Computed values

According to r2SCAN+rVV10, ThMo6Se8 (space group R-3) has a magnetic moment of 0.00 μB per atom.